Within DFT (LDA), a (100) film of In4Cu2Au (~11 Å thick, indexed on the ordered crystal's axes, outermost In replaced by Sn) is found to have a density of states N(E) averaged over approximately E_F ± 0.2 eV of 0.425 states/eV per atom.
Within DFT-PBEsol, the (311) surface of NiSi2 (space group Fm-3m) (14.6 Å film) is found to have a density of states N(E) averaged over approximately E_F ± 0.2 eV of 0.208 states/eV per atom.
The (110) surface of TaNi2Al (space group Fm-3m) (6.3 Å film) was studied in DFT (LDA), where its density of states N(E) averaged over approximately E_F ± 0.2 eV equals 0.942 states/eV per atom.
Within HSE12s, Cu3Ge (space group P6_3/mmc, hexagonal) is found to have a density of states N(E) averaged over approximately E_F ± 0.2 eV of 0.210 states/eV per atom.
A (010) film of Co6TaTi5 (t_film ≈ 12 Å, surface ∥ parent {110}_cubic, outermost Co → Pt) was studied in DFT-r2SCAN, where its density of states N(E) averaged over approximately E_F ± 0.2 eV equals 0.656 states/eV per atom, its spin polarization near the Fermi level equals 59.38 % and its largest on-site spin moment equals 1.475 μB.
The (100) surface plane of Sn3ScMg2 (space group Cmmm, orthorhombic) (film thickness 9.0 Å) was studied in r2SCAN+D3(BJ)-ATM, where its density of states N(E) averaged over approximately E_F ± 0.2 eV equals 0.497 states/eV per atom.
Within DFT-r2SCAN, the (010) surface plane of In2Pd (space group Fddd, orthorhombic) (film thickness 9.8 Å) is found to have a density of states N(E) averaged over approximately E_F ± 0.2 eV of 0.354 states/eV per atom.
Within DFT (LDA), the (10-11) surface plane of Ta3C2 (space group R-3c, rhombohedral) (film thickness 9.0 Å) is found to have a density of states N(E) averaged over approximately E_F ± 0.2 eV of 0.548 states/eV per atom.
The (101) surface plane of gamma-Rh2SrAs2 (film thickness 19.1 Å) was studied in DFT-HSE06, where its density of states N(E) averaged over approximately E_F ± 0.2 eV equals 0.308 states/eV per atom.
The (100) surface of CaPd2GaGe (space group P4/nmm) (4.2 Å film) was studied in DFT-PBEsol, where its density of states N(E) averaged over approximately E_F ± 0.2 eV equals 0.586 states/eV per atom.
Within DFT-PBEsol, the (11-20) surface plane of InTeS2 (space group R-3m, rhombohedral) (film thickness 5.7 Å) (remark: doubtful: the k-mesh, or the interpolation on it, may be too coarse) is found to have a density of states N(E) averaged over approximately E_F ± 0.2 eV of 0.295 states/eV per atom.
Within DFT (LDA), a sheet of SnTiZr2Te8 (space group P2/m, monoclinic) (1 layer thick) is found to have a density of states N(E) averaged over approximately E_F ± 0.2 eV of 0.300 states/eV per atom.
The (101) surface plane of Ga4CuAg (space group P4/mmm, tetragonal) (film thickness 6.8 Å) was studied in DFT-PBEsol, where its density of states N(E) averaged over approximately E_F ± 0.2 eV equals 0.411 states/eV per atom.
Within HISS, the (100) surface of LaAuAgGe2 (space group I-4m2) (4.4 Å film) is found to have a density of states N(E) averaged over approximately E_F ± 0.2 eV of 0.329 states/eV per atom.
Within DFT-r2SCAN, the (010) surface of Ti4Ni2P3 (space group Amm2) (16.1 Å film) is found to have a density of states N(E) averaged over approximately E_F ± 0.2 eV of 0.591 states/eV per atom.
Within DFT-PBEsol, a (010) film of Ga2CoMg (film thickness ~7 Å, plane indexed on the ordered lattice) is found to have a density of states N(E) averaged over approximately E_F ± 0.2 eV of 0.649 states/eV per atom.
Within EV93, the (110) surface plane of CoRh4 (space group I4/m, tetragonal) (film thickness 8.3 Å) is found to have a density of states N(E) averaged over approximately E_F ± 0.2 eV of 1.811 states/eV per atom, a spin polarization near the Fermi level of -10.59 % and a largest on-site spin moment of 2.016 μB.
A (100) film of LaTi2Ga4 (about 14 Å thick (on the ordered crystal's own axes), with Zn for the outermost Ga) was studied in HISS, where its density of states N(E) averaged over approximately E_F ± 0.2 eV equals 0.777 states/eV per atom.
The (100) surface of Ti3Zr2C2N3 (space group C2/m) (4.5 Å film) was studied in vdW-DF-cx, where its density of states N(E) averaged over approximately E_F ± 0.2 eV equals 0.573 states/eV per atom.
La3Al3Si (space group Imm2) was studied in DFT-PBEsol, where its density of states N(E) averaged over approximately E_F ± 0.2 eV equals 0.840 states/eV per atom, its isotropic shear modulus μ (Hill approximation) equals 28.72 GPa, its Young's modulus E in the Hill approximation equals 73.84 GPa, its Poisson's ratio (Voigt–Reuss–Hill average) equals 0.285, its polycrystalline P-wave velocity equals 4.452 km/s and its polycrystalline shear wave velocity equals 2.439 km/s.
The (11-20) surface plane of InY2P (space group R-3m, rhombohedral) (film thickness 7.7 Å) was studied in DFT-PBEsol, where its density of states N(E) averaged over approximately E_F ± 0.2 eV equals 0.704 states/eV per atom.
A (010) film of AlRu2Ce2 (~10 Å thick) was studied in DFT-PBEsol, where its density of states N(E) averaged over approximately E_F ± 0.2 eV equals 2.729 states/eV per atom.
Within DFT (LDA), the (010) surface of Y3Cu4Zn2 (space group C2/m) (8.5 Å film) is found to have a density of states N(E) averaged over approximately E_F ± 0.2 eV of 0.698 states/eV per atom.
Within DFT-r2SCAN, the (11-20) surface of CuFeSb (space group R3m) (6.1 Å film) (remark: doubtful: the cells may differ in a second way, such as a distortion that only some of them made, so their differences needn't come from the stated change) is found to have a density of states N(E) averaged over approximately E_F ± 0.2 eV of 0.311 states/eV per atom, a spin polarization near the Fermi level of -22.09 % and a largest on-site spin moment of 2.852 μB.
A (110) film of ZnAgTi4 (thickness ≈ 8 Å, Au substituted for the outermost Ag) was studied in HSEsol, where its density of states N(E) averaged over approximately E_F ± 0.2 eV equals 0.422 states/eV per atom, its spin polarization near the Fermi level equals 24.81 % and its largest on-site spin moment equals 1.131 μB.
The (100) surface plane of AlZnCa (space group Imm2, orthorhombic) (film thickness 4.5 Å) was studied in DFT-HSE06 (remark: doubtful), where its density of states N(E) averaged over approximately E_F ± 0.2 eV equals 0.425 states/eV per atom.
The (010) surface plane of Rh2AsBi (space group P2_1/c, monoclinic) (film thickness 9.8 Å) was studied in DFT-HSE06, where its density of states N(E) averaged over approximately E_F ± 0.2 eV equals 0.194 states/eV per atom.
Within r2SCAN+D3(BJ), a sheet of VHf2S6 (space group R-3, rhombohedral) (1 layer thick) is found to have a density of states N(E) averaged over approximately E_F ± 0.2 eV of 0.333 states/eV per atom, a spin polarization near the Fermi level of 97.14 % and a largest on-site spin moment of 1.181 μB.
Within DFT-HSE06, the (010) surface plane of Y3Si (space group Pnma, orthorhombic) (film thickness 13.6 Å) is found to have a density of states N(E) averaged over approximately E_F ± 0.2 eV of 0.770 states/eV per atom.
Ca4Pt2Pd (space group R-3m) was studied in DFT-HSE06, where its density of states N(E) averaged over approximately E_F ± 0.2 eV equals 0.291 states/eV per atom.
The (010) surface of Ni7In3 (space group C2/m) (7.6 Å film) was studied in r2SCAN-L, where its density of states N(E) averaged over approximately E_F ± 0.2 eV equals 1.044 states/eV per atom.
Within DFT (LDA), the (001) surface of rock-salt ScAs (space group Fm-3m) (13.5 Å film) is found to have a density of states N(E) averaged over approximately E_F ± 0.2 eV of 0.131 states/eV per atom.